Cs2AgSbSe4 [Fddd] by HSE06 hybrid DFT → calculated lowest direct bandgap 1.86 eV, calculated Eg (with SOC) 1.83 eV
tetragonal Li₂BeSnTe₄ [I4̄2m] by r2SCAN+rVV10 → magnetic moment 0.0 μ_B/atom
MgCdZnAs2 [I41/acd] by r2SCAN+rVV10 → volumetric mass density 5.12 g/cm³, energy above the convex hull of competing phases 25 meV atom⁻¹, E_coh 2.56 eV per atom
monoclinic difluorochlorine(III) hexafluoroarsenate [C2/c] by r2SCAN+rVV10 → volumetric mass density 3.15 g/cm³, energy above the convex hull of competing phases -53 meV atom⁻¹, E_coh 2.84 eV per atom; vs observed: (ClF2)(AsF6) (monoclinic): density 2.874 g/cm³ (single crystal, X-ray density, single-crystal X-ray diffraction)
rhombohedral AlSi₂P [R3m] by r2SCAN+rVV10 → magnetic moment 0.0 μ_B/atom
hexagonal Ba₃ReN₃ [P6₃/m] by r2SCAN meta-GGA → magnetic moment 0.0 μ_B/atom
tetragonal BaZnPF [P4/nmm] by HSE06 hybrid DFT → magnetic moment 0.0 μ_B/atom
Au2SbAsTe2 [P21/c] by r2SCAN+rVV10 → E_f -0.1 eV per atom